Relaxed structures from a DFT study of interstitial O near the interface of orthorhombic HfO2(100) on amorphous SiO2

They can include metastable forms and reference structures, such as a clean host or a free molecule. Learned potentials proposed many of the starting structures, and made any amorphous part.

A periodic cell (Hf100O349Si74, charge +2), relaxed in HSE06:
523
Lattice="11.312 11.2991 0 -11.2096 11.2991 0 0 0 25.829" pbc="T T T"
O -1.616 7.978 0.01
O -0.096 10.229 0.039
O -1.569 19.274 0.013
O -0.051 21.53 0.043
O 6.764 12.384 0.149
O 2.87 6.018 0.165
O -6.325 7.649 0.212
O 4.936 7.651 0.22
O -4.498 12.384 0.154
O 2.919 17.313 0.16
O 0.336 6.766 0.327
O -4.024 8.847 0.261
O 7.236 8.848 0.277
O -1.94 13.216 0.3
O 9.322 13.215 0.304
O 0.385 18.065 0.327
O -8.816 10.919 0.381
O 2.448 10.922 0.388
O -6.345 15.449 0.442
O 4.915 15.447 0.433
Hf -2.184 4.119 0.948
Hf 1.086 4.958 0.94
Hf -8.806 13.139 0.937
Hf 2.454 13.138 0.94
Hf 1.137 16.259 0.945
Hf -2.135 15.417 0.955
Hf -7.718 9.286 1.059
Hf 3.546 9.291 1.074
Hf -0.008 8.577 1.183
Hf -4.458 10.686 1.249
Hf 0.039 19.876 1.185
Hf 4.616 5.885 1.285
Hf 6.804 10.693 1.254
Hf 4.667 17.183 1.278
Hf -3.066 7.383 1.396
Hf -0.786 11.913 1.427
Hf 10.474 11.912 1.431
Hf -5.327 14.094 1.362
Hf 5.934 14.095 1.355
Hf -3.016 18.682 1.408
O -0.393 3.706 1.849
O -2.506 10.711 1.754
O 8.752 10.71 1.762
O -6.989 12.908 1.791
O 4.274 12.906 1.795
O -4.709 6.191 1.879
O 1.855 8.434 1.9
O -0.345 15.007 1.853
O -4.664 17.496 1.899
O 1.902 19.733 1.893
O 2.02 3.399 2.439
O -5.947 10.062 2.395
O 5.325 10.064 2.415
O 0.992 12.396 2.449
O -3.538 14.629 2.431
O 7.724 14.629 2.424
O 2.066 14.694 2.439
O 0.942 1.099 2.452
O -2.403 5.596 2.574
O -7.108 7.884 2.632
O -1.373 7.91 2.551
O 4.158 7.888 2.647
O -2.359 16.896 2.589
O -1.322 19.209 2.557
O 3.231 5.575 2.673
O -0.264 10.195 2.667
O -4.746 12.318 2.727
O 6.519 12.322 2.723
O 3.271 16.87 2.658
O -0.214 21.494 2.672
O 0.729 6.123 2.948
O -3.782 8.643 2.985
O 7.482 8.632 3.008
O -8.244 10.691 3.028
O 3.024 10.688 3.034
O 5.348 15.29 3.045
O 0.773 17.426 2.953
O -1.489 1.626 3.118
O -1.441 12.924 3.116
O -5.91 15.288 3.057
Hf 0.267 2.842 3.6
Hf -4.228 5.098 3.633
Hf 2.417 7.301 3.603
Hf -6.62 11.813 3.587
Hf 4.65 11.816 3.595
Hf 0.311 14.14 3.603
Hf -4.18 16.398 3.646
Hf 2.468 18.6 3.595
Hf -2.026 9.667 3.691
Hf 9.237 9.664 3.704
Hf -5.629 8.561 3.946
Hf 3.426 4.059 4.014
Hf -0.991 6.283 4.001
Hf 5.635 8.563 3.964
Hf -10 10.84 3.967
Hf 1.263 10.836 3.967
Hf -3.291 13.114 4.013
Hf 7.975 13.112 4.011
Hf 3.474 15.357 4.002
Hf -0.944 17.583 4.012
O -0.948 4.228 4.523
O -5.455 6.504 4.481
O 5.819 6.51 4.52
O 1.245 8.752 4.501
O -3.189 11.064 4.532
O 8.066 11.06 4.54
O -7.713 13.265 4.477
O 3.546 13.264 4.478
O -0.907 15.529 4.528
O 1.306 20.055 4.503
O 0.518 1.289 5.023
O -1.725 8.081 5.043
O -6.21 10.323 5.012
O 5.053 10.326 5.041
O 0.571 12.583 5.014
O 2.744 5.809 5.122
O -3.933 14.863 5.065
O 7.331 14.86 5.054
O 2.797 17.107 5.108
O -1.678 19.379 5.052
O 1.68 3.535 5.223
O -2.821 5.811 5.195
O -7.331 8.058 5.234
O 3.924 8.062 5.241
O -0.593 10.345 5.233
O 1.725 14.836 5.216
O -2.781 17.112 5.222
O -0.534 21.643 5.243
O -5.05 12.607 5.322
O 6.205 12.601 5.308
O 0.171 6.513 5.726
O -4.338 8.796 5.677
O 6.916 8.803 5.704
O 2.461 11.042 5.726
O -8.803 11.051 5.721
O 4.702 15.549 5.725
O -6.55 15.558 5.738
O 0.227 17.815 5.73
O -2.082 13.334 5.758
O 9.182 13.326 5.758
Hf 0.062 8.602 6.232
Hf 4.611 17.624 6.25
Hf 0.134 19.9 6.238
Hf -2.183 4.078 6.263
Hf 4.549 6.331 6.263
Hf -4.439 10.852 6.254
Hf 6.829 10.863 6.268
Hf -8.905 13.089 6.26
Hf 2.352 13.089 6.253
Hf -2.137 15.376 6.274
Hf 1.352 5.111 6.641
Hf -3.176 7.398 6.57
Hf -7.62 9.641 6.59
Hf 3.654 9.645 6.602
Hf -0.893 11.928 6.575
Hf 10.388 11.935 6.582
Hf 5.884 14.172 6.643
Hf 1.42 16.416 6.633
Hf -3.134 18.705 6.59
Hf -5.373 14.177 6.657
O -4.859 6.203 7.103
O 1.922 8.538 7.113
O 1.972 19.821 7.127
O -0.36 3.947 7.167
O -2.634 10.808 7.17
O 8.648 10.798 7.161
O 4.16 13.031 7.219
O -7.1 13.068 7.214
O -0.308 15.273 7.166
O -4.838 17.536 7.197
O 0.836 1.143 7.594
O -1.403 7.933 7.627
O -5.87 10.217 7.641
O 0.87 12.436 7.567
O -1.351 19.239 7.625
O 3.135 5.647 7.695
O 5.405 10.211 7.702
O -3.608 14.745 7.721
O 7.663 14.731 7.696
O 3.203 16.942 7.678
O -2.509 5.665 7.815
O -6.987 7.949 7.829
O 4.303 7.921 7.83
O -0.282 10.175 7.765
O -2.463 16.967 7.83
O -0.201 21.474 7.786
O 1.99 3.385 7.937
O 6.551 12.457 7.934
O 2.046 14.675 7.918
O -4.717 12.466 7.956
O 0.754 6.221 8.339
O -3.764 8.53 8.322
O 7.497 8.531 8.35
O 0.832 17.54 8.339
O -1.505 1.734 8.417
O -8.19 10.795 8.366
O 3.076 10.771 8.379
O -1.466 13.044 8.421
O 5.296 15.238 8.423
O -5.972 15.288 8.454
Hf 2.465 7.425 8.806
Hf -2.077 9.696 8.837
Hf 9.206 9.698 8.823
Hf 2.566 18.702 8.845
Hf 0.186 2.877 8.927
Hf -4.337 5.207 8.882
Hf -6.484 11.935 8.934
Hf 4.774 11.931 8.938
Hf 0.238 14.176 8.904
Hf -4.272 16.505 8.904
Hf -10.039 10.795 9.122
Hf 1.196 10.789 9.084
Hf -1.014 17.695 9.144
Hf -1.095 6.398 9.166
Hf 3.405 4.016 9.336
Hf -5.58 8.672 9.27
Hf 5.66 8.689 9.312
Hf -3.309 13.208 9.317
Hf 7.968 13.251 9.275
Hf 3.473 15.323 9.325
O 1.141 8.724 9.595
O 1.271 20.037 9.629
O -5.584 6.577 9.668
O -0.984 4.322 9.822
O -0.927 15.629 9.814
O 8.207 11.221 9.902
O 5.861 6.642 10.002
O -3.019 11.214 9.958
O 3.596 13.242 10.03
O -7.651 13.277 10.023
O 0.631 1.228 10.115
O 0.73 12.547 10.06
O -1.708 8.139 10.217
O -6.127 10.431 10.237
O 2.782 17.106 10.232
O -1.598 19.448 10.194
O 2.704 5.827 10.259
O 3.782 8.166 10.345
O -0.609 10.364 10.3
O -0.549 21.654 10.319
O -2.876 5.945 10.374
O 5.089 10.428 10.37
O -3.931 15.002 10.388
O 7.337 14.997 10.373
O -2.807 17.267 10.377
O -7.386 8.169 10.497
O 6.232 12.767 10.529
O 1.62 3.538 10.629
O -5.046 12.741 10.592
O 1.66 14.824 10.618
O 7.036 8.976 10.939
O 0.006 6.536 11.015
O -4.294 8.909 10.951
O 2.143 10.816 11.03
O 4.711 15.588 11.04
O 0.055 17.838 11.003
O -2.157 2.175 11.13
O -9.029 10.802 11.103
O -2.111 13.497 11.133
O -6.519 15.696 11.077
Hf 4.311 6.426 11.375
Hf 0.092 8.656 11.381
Hf -2.19 15.539 11.437
Hf 4.501 17.687 11.408
Hf 0.23 19.941 11.398
Hf -2.255 4.245 11.467
Hf 6.871 10.984 11.506
Hf -9.031 12.84 11.51
Hf 2.202 12.825 11.473
Hf -4.562 10.904 11.644
Hf -1.314 11.687 11.643
Hf 10.091 11.73 11.659
Hf -3.062 7.519 11.828
Hf 1.293 16.548 11.819
Hf -2.906 18.886 11.756
Hf 1.213 5.253 11.867
Hf 5.932 14.297 12.023
O -4.9 6.338 12.128
Hf -5.349 14.29 12.058
O 1.824 8.285 12.212
Hf 3.263 9.579 12.211
Hf -7.909 9.467 12.286
O 1.901 19.465 12.256
O -0.444 3.96 12.5
O 8.518 11.029 12.548
O 0.298 12.755 12.549
O -0.417 15.279 12.509
O 0.313 1.47 12.629
O -2.845 11.027 12.583
O 4.714 7.968 12.695
O 3.614 11.804 12.839
O 3.087 17.032 12.798
O -1.308 19.436 12.848
O 3.021 5.871 12.865
O -1.384 8.131 12.859
O -0.318 10.269 12.876
O -7.752 12.226 12.941
O -2.664 17.119 12.857
O -0.198 21.554 12.9
O -2.526 5.744 12.956
O 6.114 12.417 12.991
O -6.661 7.702 13.13
O -6.08 10.317 13.061
O -5.142 12.53 13.096
O 1.935 14.448 13.232
O -3.817 15.076 13.178
O 7.447 15.053 13.189
O 1.896 3.265 13.257
Si 0.286 2.866 13.425
O 7.268 8.133 13.384
Si 0.298 14.127 13.378
Si -5.183 7.186 13.549
O -3.984 8.211 13.541
O 4.502 14.44 13.479
O -6.708 14.646 13.525
O 5.487 10.13 13.554
O 0.807 5.792 13.79
Si 5.801 8.511 13.77
Si 4.918 11.698 13.828
Si -6.424 11.767 13.766
O 0.889 17.064 13.756
Si -0.935 9.235 13.986
Si -0.855 20.534 13.993
Si -3.497 5.101 14.112
Si -3.489 16.425 14.073
O 2.836 9.715 14.177
O -8.528 9.784 14.157
Si 3.189 14.691 14.348
Si 2.37 17.341 14.291
Si 3.164 3.446 14.379
Si 2.276 6.061 14.36
O -4.986 17.081 14.443
O -4.839 5.945 14.575
O 0.362 8.702 14.768
O -0.248 13.932 14.831
O 0.395 19.943 14.798
O -0.279 2.663 14.869
O -2.054 9.576 15.097
O 9.201 9.56 15.081
O 2.989 16.085 15.115
O 2.904 4.817 15.174
O 2.529 7.363 15.237
Si 1.919 8.862 15.18
O 2.62 18.652 15.172
Si 1.966 20.143 15.162
O 5.47 7.816 15.251
O -2.61 4.953 15.446
O -6.447 11.931 15.387
O 4.862 11.988 15.415
O 2.878 13.54 15.443
O -8.365 13.576 15.448
O -2.604 16.389 15.398
O 6.369 6.773 15.497
O -10.815 11.583 15.966
O 0.423 11.572 15.954
Si -0.249 1.739 16.198
Si -0.204 13.033 16.176
O -1.779 7.324 16.389
Si -7.121 13.076 16.352
Si 4.131 13.113 16.371
O -1.694 18.654 16.439
O -6.194 14.416 16.496
O 5.031 14.466 16.5
Si -2.066 8.912 16.593
O -1.751 12.831 16.583
O 9.51 12.824 16.587
Si -1.997 20.239 16.604
Si -1.894 5.744 16.681
O 1.827 9.509 16.674
Si -1.851 17.076 16.682
O 1.882 20.775 16.666
O -0.502 4.984 17.009
O -0.481 16.268 16.965
Si 0.582 10.438 17.127
Si 0.668 21.738 17.128
O -3.754 14.367 17.245
O 7.479 14.354 17.231
O 0.525 2.607 17.314
O 0.583 13.919 17.272
O -3.485 9.127 17.394
O 7.785 9.161 17.387
O -0.814 9.621 17.361
O -0.752 20.96 17.357
Si -5.212 14.862 17.704
Si 6.04 14.893 17.698
Si -2.573 13.455 17.822
Si 8.67 13.456 17.813
O -7.542 12.651 17.857
O 3.717 12.668 17.868
Si -0.25 3.796 18.096
O -2.672 5.56 18.065
Si -0.193 15.099 18.069
O -5.163 16.432 18.112
O 6.11 16.463 18.093
O -2.637 16.847 18.05
O -10.291 11.245 18.484
O 0.909 11.272 18.475
O -1.615 3.093 18.651
O -3.218 12.258 18.672
O 8.014 12.264 18.666
O -1.536 14.385 18.656
Si -4.205 8.898 18.862
Si 7.066 8.91 18.855
Si -3.963 5.8 18.966
O -5.672 14.03 19.004
O 5.572 14.072 19.002
Si -3.924 17.094 18.96
O 7.276 7.368 19.224
O -5.817 9.048 19.153
O 5.458 9.07 19.159
O 0.617 4.311 19.324
O -3.978 7.366 19.264
Si -6.971 13.129 19.318
Si 4.291 13.152 19.329
O 0.684 15.644 19.278
O 1.251 6.875 19.662
O 1.298 18.195 19.66
O -3.481 9.924 19.878
O 7.81 9.919 19.874
Si 0.328 10.917 19.942
O 10.055 11.299 19.94
Si 8.472 11.386 19.939
Si 0.386 22.227 19.937
O -1.218 11.252 20.003
Si -2.797 11.376 19.953
O 0.535 9.341 20.06
O -6.5 11.833 20.126
O 4.784 11.861 20.133
O 0.554 20.649 20.096
Si 1.135 5.414 20.349
Si 1.186 16.728 20.333
O -3.834 5.046 20.378
O -8.204 8.716 20.372
O 3.073 8.693 20.363
O -7.93 13.947 20.351
O 3.317 13.955 20.358
O -3.775 16.367 20.386
Si 1.539 8.205 20.542
Si -6.597 8.775 20.573
Si 4.675 8.777 20.572
Si 1.577 19.518 20.554
O 2.607 5.074 20.882
O 2.655 16.384 20.872
O 1.037 11.74 21.117
O -10.238 11.757 21.121
O 5.104 15.643 21.188
O -6.15 15.651 21.175
O -6.097 7.424 21.317
O 5.19 7.434 21.32
O -3.229 12.17 21.265
O 8.052 12.165 21.264
Si 3.551 3.892 21.39
Si 3.589 15.2 21.395
O 0.22 16.802 21.636
O 0.174 5.503 21.652
O -6.223 9.898 21.683
O 5.03 9.906 21.681
Si -6.532 11.469 21.705
Si 4.738 11.479 21.708
Si -4.65 15.914 21.662
Si 6.609 15.905 21.662
O 1.079 7.915 22.072
O 1.127 19.208 22.082
O 7.258 14.548 22.224
O -4.004 14.555 22.223
O -7.959 11.741 22.349
O 3.312 11.764 22.347
Si -3.982 12.964 22.409
Si 7.295 12.957 22.409
Si -9.53 11.963 22.539
Si 1.737 11.961 22.537
O 5.812 12.339 22.548
O -5.468 12.351 22.538
O -4.782 5.76 22.798
Si 0.45 6.607 22.808
O -4.733 17.06 22.808
Si 0.495 17.895 22.806
Si -5.811 7.012 22.858
Si 5.457 7.02 22.864
O 3.357 3.663 22.989
O 3.385 14.973 22.992
O 1.379 2.134 23.144
O 1.422 13.428 23.144
O 4.078 6.702 23.631
O -10.033 10.883 23.65
O 4.127 17.985 23.629
O -0.907 6.761 23.664
O -5.095 8.206 23.716
O 6.172 8.212 23.727
O 1.247 10.878 23.651
O -0.862 18.047 23.665
O 1.607 6.208 23.849
O -3.129 12.723 23.769
O 8.149 12.721 23.768
O 1.652 17.492 23.845
Si 2.507 2.848 24.103
Si 2.545 14.147 24.105
Si 2.816 6.953 24.642
Si 2.862 18.242 24.634
O -7.897 13.045 24.945
O 3.357 13.047 24.944
O 2.694 19.768 25.144
Si -1.117 6.434 25.248
O 2.645 8.476 25.156
Si -5.391 8.676 25.212
Si 5.871 8.678 25.224
Si -10.12 11.07 25.231
Si 1.149 11.068 25.232
Si -3.308 13.23 25.26
Si 7.958 13.229 25.258
Si -1.07 17.73 25.253
O 1.873 3.574 25.473
O -0.627 4.785 25.506
O 1.915 14.871 25.477
O -0.581 16.084 25.512
O -6.061 10.099 25.606
O 5.201 10.101 25.62
O -3.8 14.724 25.631
O 7.464 14.724 25.623
O 0.585 1.234 25.761
O -2.659 5.89 25.804
O 0.638 12.531 25.758
O -2.613 17.188 25.817
